Simulation summary

an extra Co atom in hydrogenated amorphous silicon carbonitride (SiCN:H) with 39% H, charge 0, mean over cells' lowest sites by HSE06 on r2SCAN geometries (remark: not checked against measurements; the glass is a bond-switching model) -> formation energy with μ_Co set to the energy of an isolated Co atom -1.71 eV